First-principles data

When a Ga atom (bonded to 4 O; 3.87 Å from the defect) at an O vacancy (charge 0; the missing O was bonded to 3 Ga; nearest metals Ga at 1.4 Å, Ga at 1.6 Å, Ga at 2.0 Å, Zn at 3.4 Å and Ga at 3.5 Å) in amorphous Ga-Zn-O with Ga:Zn = 2:1 is calculated with HSE06 on r2SCAN geometries (remark: such values missed their lab check; a learned potential made the glass), the quadrupole coupling C_Q of ⁷¹Ga is 20.4 MHz.
We ran ωB97X-D3(BJ) on the gas-phase ligand exchange Si(CH3)3(OCH3) + Al(CH3)3 → Si(CH3)4 + Al(CH3O)(CH3)2 and found that its reaction entropy at 298 K and 1 bar is -17.9 J/(mol K) and its zero-point contribution to the reaction enthalpy is 4.1 kJ/mol.
When a near-interface O vacancy in the La-doped HfO2/SiO2/Si(001) gate stack (0.3 Å into the amorphous SiO2 from interface 3, the second interface of SiO2 with HfO2, total charge 0, reaction: the O vacancy + H2 → 2 H on its cations) is calculated with RPBE (remark: one path at one site in one model; not checked against measurements), the energy of the initial state relative to the neutral site alone and H2 in the gas is 0.35 eV, the energy of the transition state relative to the neutral site alone and H2 in the gas is 0.53 eV and the energy of the final state relative to the neutral site alone and H2 in the gas is -0.52 eV.
When a Ga atom (bonded to 4 O; 3.16 Å from the defect) at an O vacancy (charge 0; the missing O was bonded to 2 In, 1 Ga and 1 Zn; nearest metals Ga at 1.4 Å, In at 2.0 Å, In at 2.2 Å, Zn at 2.6 Å and Ga at 3.2 Å) in non-crystalline In–Ga–Zn oxide with [In]:[Ga]:[Zn] = 3:1:1 is calculated with r²SCAN (remark: such values missed their lab check; a learned potential made the glass; it may ionize in a larger cell), the quadrupole coupling C_Q of ⁷¹Ga is -12.4 MHz and the field-gradient asymmetry η is 0.89.
We ran RPBE//rev-vdW-DF2 on CH3CH2CH3* → CH3CHCH3* + H* on Al/Cu-terminated θ-CuAl2(101) and found that its energy of the transition state relative to the gas-phase reactant is 1.90 eV.
We ran optB86b-vdW on r2SCAN geometries on a Ni_{Rh} center in RhSi (#62) (chemical-potential range limited by precipitation of the pure elements or by vacancies forming spontaneously, without other compounds as competing phases) (remark: not checked against measurements) and found that its solution energy (Rh-rich, Ni from bulk Ni) is 0.66 eV and its solution energy (Si-rich, Ni from bulk Ni) is -0.91 eV.
When the reaction Sc(Me2amd)3* + 3 H* (on O) → Sc vacancy holding 3 H + Sc(Me2amd)3(g) (Me2amd = N,N'-dimethylacetamidinate) at a top Sc atom (originally bonded to 5 O) on clean Sc2O3(111) slab with the bixbyite structure (in-plane supercell area: 1.67 nm2) is calculated with rev-vdW-DF2//r2SCAN+rVV10 (remark: not checked against measurements; a state may be metastable), the desorption energy of the etch product is 2.65 eV.
When an O atom (bonded to 4 In at 2.15 to 2.24 Å) in amorphous In-Zn-O with In:Zn = 5:1 (pristine, quenched model 4) is calculated with HSE06 on r2SCAN geometries (remark: such values missed their lab check; a learned potential made the glass), the quadrupole coupling C_Q of ¹⁷O is 1.28 MHz.
We ran LC-ωPBE-D3(BJ)/SMD//B3LYP-D4 on Si–Si bond breaking by F⁻ attack on SiH(SiH3)2-SiH3 in water (cluster model for Si) (4 extra explicit H2O, [etchant] = 1 M, associative pathway) (remark: this method missed its lab check) and found that its Gibbs energy of the reactant complex relative to the separated reactants (25 °C) is 28.6 kJ/mol, its Gibbs energy of the first transition state relative to the separated reactants (Si-F forms, 25 °C) is 67.3 kJ/mol, its Gibbs energy of the first intermediate relative to the separated reactants (adduct, 25 °C) is 61.9 kJ/mol, its Gibbs energy of the second intermediate relative to the separated reactants (with the bond broken and a new group on the center, 25 °C) is 124.3 kJ/mol, its Gibbs energy of the third intermediate relative to the separated reactants (with the bond broken and a new group on the center, 25 °C) is 128.0 kJ/mol and its Gibbs energy of the fourth transition state relative to the separated reactants (H transfer, 25 °C) is 124.0 kJ/mol.
We ran HSE06 on a vacant N site near the interface of Si3N4 on both polar faces of Al0.25Ga0.75N (interface 1, metal-polar (0001) surface of Al0.25Ga0.75N adjoining Si3N4: site 3.9 Å within Al0.25Ga0.75N, bonded to 4 Ga) (remark: one site in one model; a metastable level; this method missed its lab check; includes rebonding) and found that its vertical level above valence band of Al0.25Ga0.75N (charge +2 to +1) is 1.56 eV, its relaxation energy after the vertical transition (charge +2 to +1) is 0.97 eV and its mass-weighted displacement ΔQ between the charge states (+2/+1) is 3.6 amu^½ Å.
We ran r²SCAN on an O atom (bonded to 3 In and 1 Zn; 3.21 Å from the defect) (the higher in coupling of 2 such) at an O vacancy with one H 2.2 Å away (charge -1; as H on metal; the missing O was bonded to 2 In and 1 Zn; the metals nearest to the vacant site are Zn at 1.7 Å, In at 2.0 Å, In at 2.4 Å, Zn at 2.9 Å and Ga at 3.5 Å) in non-crystalline In–Ga–Zn oxide with [In]:[Ga]:[Zn] = 2:1:2 (remark: such values missed their lab check; a learned potential made the glass; metals trap two of the electrons, and in HSE06 such forms are almost never as stable as charge +1) and found that its quadrupole coupling C_Q of ¹⁷O is 2.72 MHz and its field-gradient asymmetry η is 0.14.
When As_{N}-N_{i} in GaN (total magnetic moment 0 μB for q = +1 and 1 μB for q = 0, metastable configuration at q = +1) is calculated with HSE06 + one-dimensional multiphonon theory (remark: the pair isn't bound at some charges; other routes probably dominate; such values missed their lab check badly, and real capture can be far faster), the direct multiphonon capture cross-section at 300 K (electron capture at charge +1) is 3.4e-22 cm², the direct multiphonon capture cross-section at 150 K (electron capture at charge +1) is 1.5e-22 cm², the direct multiphonon capture cross-section at 450 K (electron capture at charge +1) is 1.3e-21 cm², the direct multiphonon capture coefficient at 300 K (electron capture at charge +1) is 8.9e-15 cm³/s, the activation energy of the capture cross-section near 300 K (electron capture at charge +1) is 0.07 eV and the direct multiphonon capture cross-section at 300 K (hole capture at charge 0) is 1.4e-20 cm².
We ran PBE0-D3(BJ)//ωB97X-D3(BJ) on the formation of Ru(CH2CHCH2)2(NH2)2 from Ru(CH2CHCH2)2 and N2H4 by gas-phase oxidative addition (remark: the same calculation in ωB97M-V missed its lab check on transition metals' reaction enthalpies) and found that its reaction enthalpy at 298 K is -167.7 kJ/mol.
We ran harmonic transition-state theory on optB88-vdW//rev-vdW-DF2 on the reaction Mo(N(CH3)2)2* → Mo(CH3NCH2)(N(CH3)2)* + H* on Mo/Si-terminated tetragonal MoSi2(110) (remark: the same calculation in rev-vdW-DF2 missed its lab check on barriers; the barrier may be too low, as DFT didn't follow the whole path) and found that its log10 of the forward rate constant in s⁻¹ (200 °C) is 6.3, its log10 of the forward rate constant in s⁻¹ (300 °C) is 7.4, its log10 of the forward rate constant in s⁻¹ (400 °C) is 8.2 and its log10 of the backward rate constant in s⁻¹ (300 °C, per site at unit coverages) is 6.9.
When the recoil ejection of H from the surface of H-passivated Si(111) (one H per top Si) with 5.2 per nm² of supplementary H (outermost H coordinated to 1 Si of the surface, kicked straight out along the normal, lateral cell area 1.15 nm², 0 K) is calculated with r²SCAN (remark: Bader's method divides the host's own bonds unreliably), the mean Bader charge of the Si bonded to it (before the kick) is 1.90 e.
We ran binary-encounter-Bethe (BEB) theory on G0W0 levels//ωB97X-D3(BJ) on gaseous Zr(SH) (name: (sulfanyl)zirconium) (remark: not checked against measurements; a ground state's spin is unsure) and found that its electron-impact ionization rate coefficient (Maxwellian electrons, kT = 2 eV) is 2.3e-15 m³/s, its electron-impact ionization rate coefficient (Maxwellian electrons, kT = 3 eV) is 1e-14 m³/s, its electron-impact ionization rate coefficient (Maxwellian electrons, kT = 5 eV) is 4e-14 m³/s and its electron-impact ionization rate coefficient (Maxwellian electrons, kT = 10 eV) is 1.3e-13 m³/s.
When the reaction Y-O + HCl → Y-Cl + H-O of one molecule with one Y-O bond in a-Y2O3 (one typical site: 2.22 Å bond, attacked Y with 6 O neighbors, leaving O with 4 Y neighbors, angles to the bond 104°, 106° and 135°) is calculated with PBE0-D3(BJ) on r2SCAN+rVV10 geometries (remark: a learned potential made the glass; the molecule falls apart with no barrier; the attacked bond doesn't fully break), the calculated gap of the cell at Γ (in the product) is 6.06 eV.
When a Be_{Sb} center in stibnite Sb2S3 (#62) (4c site, 6 sulfur neighbours, average distance 2.84 Å, chemical potentials fixed at the pure-element values) is calculated with r2SCAN+rVV10 with HSE06 band edges (remark: not checked against measurements), the formation energy with Fermi level in mid gap is -0.74 eV and the most stable charge with Fermi level in mid gap is -1 e.
We ran r²SCAN on a Zn atom (bonded to 4 O; to 5 O without the defect; 2.38 Å from the defect) at an O vacancy holding one H (charge +1; as H on metal; the missing O was bonded to 4 Zn; nearest metals Zn at 1.9 Å, Zn at 2.0 Å, Zn at 2.0 Å, Zn at 2.4 Å and Zn at 3.1 Å) in amorphous Ga-Zn-O with Ga:Zn = 1:5 (remark: not checked against measurements; a learned potential made the glass; without the cell's charged background, about 0.2 eV higher per unit of positive charge; with the core hole its sign may differ) and found that its initial-state Zn 1s binding-energy shift (relative to its element's mean in the defect-free film) is 0.16 eV and its initial-state Zn 1s binding-energy shift (relative to the same atom without the defect) is 0.28 eV.
We ran RPBE//r2SCAN+rVV10 on the ligand transfer F* + AlH(CH3)2 → H* + AlF(CH3)2, which hands H to a top Zr atom (originally bonded to 5 F and 3 O) on fluorinated monoclinic ZrO2(-111), with 18.0 F per nm² (1.33 nm² cell) (remark: r2SCAN+rVV10 missed its lab check on barriers; a higher saddle may lie on the way; a lower path may exist; the product has a lower form; the saddle may be that of another motion; the starting site has a lower form; the surface is metastable, as it has a lower form) and found that its overall barrier (largest rise from any state to a later one, desorption included) is 0.80 eV.
When a Re_{W} center in WO3 (#14) (μi = μi(pure element) for every species) is calculated with HSE06 (remark: a lower state may be missing; a hybrid suits this metal reservoir poorly; not checked against measurements), the formation energy with Fermi level in mid gap is 1.87 eV, the most stable charge with Fermi level in mid gap is 1 e, the formation energy with Fermi level at valence band top (charge +1) is 0.29 eV and the formation energy with Fermi level at valence band top (charge -1) is 5.54 eV.
We ran transition-state theory with Eckart tunneling on r2SCAN-D4//ωB97X-D3(BJ) on the gas-phase protolysis WH2Cp2 + HN(CH3)2 → WH(N(CH3)2)Cp2 + H2 (remark: the same calculation in ωB97M-V missed its lab check on rates) and found that its log10 of the rate constant in cm³ molecule⁻¹ s⁻¹ (100 °C, high-pressure limit) is -50.7, its log10 of the rate constant in cm³ molecule⁻¹ s⁻¹ (200 °C, high-pressure limit) is -43.1, its log10 of the rate constant in cm³ molecule⁻¹ s⁻¹ (300 °C, high-pressure limit) is -38.2 and its log10 of the rate constant in cm³ molecule⁻¹ s⁻¹ (400 °C, high-pressure limit) is -34.6.
We ran rev-vdW-DF2 with spin-orbit coupling on a bilayer of GaSe-type Ga2SSe (S-Ga-Ga-Se from the bottom) in AbbA BccB stacking (stacking notation starts at the bottom, capitals mark anions) (remark: not checked against measurements) and found that its valence band maximum relative to the vacuum above (at 0.17 of the way from Γ to K) is -5.623 eV, its share of the valence band maximum on layer 1 from the bottom is 65 %, its share of the valence band maximum on layer 2 from the bottom is 35 %, its conduction band minimum relative to the vacuum above (at Γ) is -4.056 eV, its share of the conduction band minimum on layer 1 from the bottom is 24 % and its share of the conduction band minimum on layer 2 from the bottom is 76 %.
We ran r2SCAN+rVV10//rev-vdW-DF2 on the surface reaction CH3Br* → CH3* + Br* on aluminum-terminated D023-ZrAl3(110) (remark: the same calculation in rev-vdW-DF2 missed its lab check) and found that its activation barrier from the adsorbed reactant is 0.15 eV and its energy of the transition state relative to the gas-phase reactant is -0.29 eV.